{"compound": "aqueous redox couple [VOF₄(H₂O)]⁻/[VF₄(OH)(H₂O)]⁻, written as [VOF₄(H₂O)]⁻ + H⁺ + e⁻ ⇌ [VF₄(OH)(H₂O)]⁻", "method": "ωB97M-V/SMD//B3LYP-D4 with 12 explicit outer waters", "remark": "the method's mean absolute error on like measurements is 0.19 V", "standard reduction potential vs SHE [V]": 0.90}
{"compound": "tin adatom on free-standing single-layer 1T-PtSe₂", "method": "HSE06", "remark": "depends on the cell's size; not checked against measurements", "binding energy of the free neutral atom to the sheet (positive if bound) [eV]": 1.87}
{"compound": "amorphous In-Ga-Zn oxide (In:Ga:Zn = 1:3:6)", "system": "Zn atom (neighbours O at 1.91, 1.93, 2.07 and 2.11 Å; nearest metal Zn at 2.88 Å; 6.22 Å from the defect) at an O vacancy holding one H (charge 0; as H on metal; the missing O was bonded to 1 In, 1 Ga and 2 Zn; nearest metals Ga at 1.9 Å, Zn at 2.0 Å, Zn at 2.3 Å, In at 2.8 Å and Ga at 3.6 Å)", "method": "HSE06 on r²SCAN geometries", "remark": "a learned potential made the glass; it may ionize in a larger cell; this form is never the stable one in HSE06", "net s spin on the atom (in its PAW sphere) [electrons]": 0.006, "net p spin on the atom (in its PAW sphere) [electrons]": 0.007, "net d spin on the atom (in its PAW sphere) [electrons]": 0.002}
{"compound": "HfZrO4", "space_group": "Pc", "system": "Ga on Hf's site next to Y on Zr's site, polar orthorhombic phase, Hf and Zr in alternate (001) planes, charge -1, spin 1/2, about C1 symmetry, nucleus: O with 1 Ga at 2.00 Å, 1 Hf at 2.29 Å and 1 Y at 2.42 Å, with the most spin", "method": "HSE06", "remark": "this charge is never the stable one", "net p spin on the atom (in its PAW sphere) [electrons]": 0.658}
{"compound": "bond-breaking step CH₃CH₂OH* → CH₃CH₂O* + hydrogen adatom on molybdenum (110) with a preadsorbed N(CH₃)₂ density of 4.5 nm⁻²", "system": "supercell area of 1.12 nm²", "method": "harmonic transition-state theory on optB88-vdW//rev-vdW-DF2", "remark": "the same calculation in rev-vdW-DF2 missed its lab check on clean surfaces' barriers; the layer rearranges into a higher form than its reference, and a lower one may exist; any barrier to entering the layer is left out", "log10 of the reaction probability per collision from the gas (300 °C, if the layer doesn't block it)": -1.2}
{"compound": "bare InP(110)", "system": "surface In atom (bonded to 2 P, and to O of the adsorbate; 0.6 Å below the adsorbate-free surface's top heavy atom) beside reacted RuO4 (split into O3Ru (on In and P) and O (on In and P)), coverage 0.68 per nm²", "method": "PBEsol ΔSCF on r²SCAN+rVV10 geometries", "remark": "its lab check passed, but had no case like this; other products may be lower", "core-level In 3d5/2 binding-energy shift (relative to the substrate's own line) [eV]": 0.76}
{"compound": "bilayer of HfSSe (S-Hf-Se from the bottom) on HfSSe (Se-Hf-S from the bottom) midway between AcB CbA and AcB AcB stacking", "system": "stacking listed bottom to top, anions in uppercase", "method": "HSE06-D3(BJ) on r²SCAN+rVV10 geometries", "remark": "not checked against measurements; sensitive to the layer spacing, which this method didn't relax", "energy relative to AcB CbA stacking [meV per unit cell]": 4.81}
{"compound": "the reaction SiN(CH3)2* → N(CH3)2* + Si* on Mo/Si-terminated tetragonal MoSi2(110)", "method": "r²SCAN+rVV10//rev-vdW-DF2", "remark": "not checked against measurements", "reaction energy (each species adsorbed separately) [eV]": 0.07}
{"compound": "baddeleyite-type HfO₂", "system": "mercury at the hafnium position, charge -1, spin 1/2, about C1 symmetry, nucleus: Hg with 6 O at 2.12 to 2.40 Å, part of the defect, 2.21 Å from the atom with the most spin", "method": "HSE06", "remark": "the isotropic part lacks core polarization", "isotropic ¹⁹⁹Hg hyperfine coupling a [MHz]": -1758, "axial ¹⁹⁹Hg hyperfine coupling b (A∥ = a + 2b) [MHz]": -116}
{"compound": "NbN", "space_group": "P6̄m2", "system": "iron diffusion by exchange with a vacancy, substituting for Nb, as a complex with a vacant Nb site", "method": "r2SCAN", "remark": "this method missed its lab check", "activation energy of diffusion at a fixed vacancy concentration [eV]": 2.29}
{"compound": "amorphous In-Ga-Zn oxide (In:Ga:Zn = 1:3:2)", "system": "O atom (bonded to 2 In, 1 Ga and 1 Zn; 2.84 Å from the defect) at interstitial H (charge -1; as a hydroxyl; nearest metals Zn at 2.3 Å, Zn at 2.4 Å, Ga at 2.6 Å, In at 2.6 Å and In at 3.0 Å)", "method": "LAK on r²SCAN geometries", "remark": "such values missed their lab check; a learned potential made the glass; metals trap two of the electrons, and in HSE06 such forms are almost never as stable as charge +1", "quadrupole coupling C_Q of ¹⁷O [MHz]": 2.76}
{"compound": "bare Nb(110) following fluorine adsorption, 26.1 × 10¹⁴ cm⁻² F added", "system": "reaction HF(g) → F(surface) + 1/2 H2(g), 0.92 nm² supercell", "method": "RPBE//r²SCAN+rVV10", "remark": "r2SCAN+rVV10 missed its lab check; a rebuilt layer, which a real surface needn't reach", "mean reaction energy (from zero up to this coverage) [eV]": -1.15}
{"compound": "sinoite (Si₂N₂O)", "system": "cobalt at the silicon position, charge -1, spin 2, about C1 symmetry, nucleus: Si with 1 O at 1.63 Å and 3 N at 1.68 to 1.74 Å, 3.06 Å from the atom with the most spin", "method": "r²SCAN on HSE06 geometries", "net spin on the atom (in its Voronoi cell) [electrons]": 0.014}
{"compound": "gaseous InFBr", "system": "name: bromofluoroindium", "method": "G0W0@ωB97X-D3(BJ)//ωB97X-D3(BJ)", "remark": "not checked against measurements", "binding energy of occupied level 7 (counted from the highest, with levels of like energy grouped) [eV]": 14.6, "binding energy of occupied level 8 (counted from the highest, with levels of like energy grouped) [eV]": 15.2, "binding energy of occupied level 9 (counted from the highest, with levels of like energy grouped) [eV]": 23.7, "binding energy of occupied level 10 (counted from the highest, with levels of like energy grouped) [eV]": 24.2, "binding energy of occupied level 11 (counted from the highest, with levels of like energy grouped) [eV]": 25.7, "binding energy of occupied level 12 (counted from the highest, with levels of like energy grouped) [eV]": 25.9}
{"compound": "β-Ga₂O₃", "space_group": "C2/m", "system": "calcium at the gallium position complexed with an oxygen vacancy, charge +3, spin 1, on the Ga site with 4 O at a mean 1.84 Å and the O site with 3 Ga at a mean 1.91 Å, about C1 symmetry, nucleus: O with 3 Ga at 1.85 to 1.98 Å, 2.59 Å from the atom with the most spin", "method": "DD-PBE0 on HSE06 geometries", "isotropic ¹⁷O hyperfine coupling a [MHz]": -12.0, "axial ¹⁷O hyperfine coupling b (A∥ = a + 2b) [MHz]": -8.79, "quadrupole coupling eQVzz/h of ¹⁷O [MHz]": 3.95, "net spin on the atom (in its Voronoi cell) [electrons]": 0.098}
{"compound": "Ti impurity at the bcc W Σ5 (210)[001] symmetric tilt GB", "system": "solute in place of W, solute density per area 1.11 nm⁻²", "method": "LAK + Landauer transport", "remark": "the same calculation in r2SCAN missed its lab check on pure metals' clean boundaries; may not be converged", "specific resistance added to the clean boundary's [fΩ m²]": 0.12, "specific resistance [fΩ m²]": 1.71, "mean electron reflection probability [%]": 56.0, "Landauer conductance per area [×10¹⁵ S/m²]": 0.3282}